* InScGa2O6 (No. 146): GGA-PBEsol electron effective mass 0.30 m_0
* In2Ga2SbP3 (No. 42): GGA-PBEsol electron effective mass 0.05 m_0